With TASK on r2SCAN geometries, we obtain for cerium-doped R3m InGaZnO$_4$ with a dopant concentration of 1.4×10²¹ cm⁻³ (11.1% of the zinc sites) (crystalline, Ga and Zn in distinct layers, ordered neutral dopants, lattice constants fixed at pristine r2SCAN values, SOC neglected) (remark: not checked against measurements) a mean energy of the minority-spin Ce f level in the conduction band (above the valence band edge) of 5.76 eV, a bottom of the minority-spin Ce f level in the conduction band (above the valence band edge) of 5.25 eV, a top of the minority-spin Ce f level in the conduction band (above the valence band edge) of 6.66 eV, a filling of the minority-spin Ce f level in the conduction band of 0.0 % and a share on Ce of the minority-spin Ce f level in the conduction band of 84 %.